First-principles data

a free-standing (100) film of 6 cation layers cut from polar orthorhombic (Pca21) Hf0.5Zr0.5O2, polar axis c, Hf and Zr in alternate planes, with 4 H2O taken up on each face per 26 Å² cell by LDA on r2SCAN+rVV10 geometries (remark: the same calculation in r2SCAN+rVV10 missed its lab check; the bare film is only metastable) => energy change from the bare film (per H2O taken up, negative if favorable) -1.427 eV